DFT-r2SCAN predicts that TaCo2Ir (P4/mmm) has a volume of 13.0 Å³/atom.
DFT-r2SCAN predicts that Sc3ZrSn2 (Cmmm) has a resistivity times mean free path along worst axis of 38.2 ×10⁻¹⁶ Ω m² and a spin polarisation of current of 14 %.
DFT-r2SCAN gives Li3ScP2 (P-3m1) an electron effective mass of 0.43 m_e.
DFT-r2SCAN gives LiAg2US4 (P2/m) a hole mass (at 19° from a) of 0.28 m_e, a hole mass (along b) of 1.0 m_e and a hole mass (at 19° from the normal to the ab plane) of 1.1 m_e.